1. Y₅Pb₃ (10-12) (P6₃/mcm, no. 193): r²SCAN work function φ 3.63 eV
2. Sc2Au2Sn (P4/mbm), (100) surface: r2SCAN+rVV10 work function φ 4.44 eV
3. Ba₄Cu (0 1 0) (Cmce, no. 64): r²SCAN work function φ 2.32 eV
4. V₄MoMn (1 1 0) (P4/mmm, no. 123): r²SCAN work function φ 4.61 eV
5. ruthenia (1 0 1) (P4₂/mnm, no. 136): r²SCAN work function φ 5.31 eV; vs experiment: RuO2 (P42/mnm): work function 4.9 eV
6. Rh₇In₃ (1 0 -2) (P2₁/m, no. 11): r²SCAN work function φ 4.65 eV
7. Al₁₂Si (1 1 0) (Im-3, no. 204): r²SCAN work function φ 4.21 eV
8. ThPt₂Al₂ (1 1 2) (P4/nmm, no. 129): r²SCAN work function φ 3.88 eV
9. BaPb3-type yttrium trialuminide (20-25): GGA-PBEsol work function φ 4.07 eV
10. Zr5Sn4 (P63/mcm), (10-10) surface: r²SCAN work function φ 4.38 eV
11. B2 MnNi (Pm-3m), (110) surface: r²SCAN work function φ 4.59 eV
12. BaPd₃Au₂ (0 2 1) (Cmmm, no. 65): r²SCAN work function φ 3.85 eV